tetragonal BeSiSb2 (space group I-42d), Ga at the Si position (GaSi), 1 out of 8
functional: PBEsol
ΔE_sub: -0.28 eV

Ti3AlC2 (space group P63/mmc), Pb substituting for Ti (6-fold site), 1 in 24
functional: PBEsol
ΔE_sub: 8.67 eV